Calculated properties

- GdC2 (space group C2/m): PET-OMat-S (machine-learned potential) G$_{VRH}$ 47.76 GPa, E$_{Hill}$ 119.2 GPa, VRH Poisson's ratio 0.248, isotropic aggregate V$_{P}$ 4.423 km/s, isotropic aggregate V$_{S}$ 2.562 km/s, Debye temperature Θ$_{D}$ from the average sound velocity 353.0 K